DFT results

crystal & space group & case & experiment & functional & remark & effective mass of electrons [m_0] \\
\hline
Y3CF5 & P-62m & - & - & GLLB-SC & - & 0.63 \\
trigonal BaInAs & P3m1, #156 & - & - & PBE & - & 0.46 \\
tetragonal Cs$_{3}$ZnBr$_{5}$ & I4/mcm, #140 & biaxially strained by -4.5% in the (001) plane & - & PBEsol & - & 0.37 \\
Th2CeO6 & Immm & -1.6% uniaxial strain along [001] & - & r2SCAN+D4 & doubtful & 9.10 \\
In$_{5}$GaSe$_{6}$ & - & two-dimensional structure, -1.5% equibiaxial in-plane strain & - & GLLB-SC & - & 0.21 \\
tetragonal Sr$_{2}$HfTiO$_{6}$ & P4/mmm, #123 & - & - & PBEsol & doubtful & 0.64 \\
rhombohedral InAlZnO$_{4}$ & R3m, #160 & - & - & LDA & - & 0.25 \\
monoclinic Ge$_{2}$SSe & P2$_{1}$/m, #11 & - & - & PW91 & - & 0.26 \\
greenockite (cadmium sulfide) & - & biaxially strained by -2.4% in the (11$\bar{2}$0) plane & unstrained CdS (wurtzite, P63mc): electron mass 0.208 m_e & LDA & - & 0.11 \\
trigonal GaAl$_{2}$N$_{3}$ & P3m1, #156 & strained +3% in shear between [11$\bar{2}$0] and [1$\bar{1}$00] & - & PBE & - & 0.23 \\
GeSi2 & C2/c & -3.6% biaxial strain in the (001) plane & - & PBE & doubtful: the gap is so narrow that the bands may be inverted & 0.25 \\
cassiterite (tin dioxide) & - & - & electron mass 0.3 m_e (density-of-states) & PBEsol & - & 0.16 \\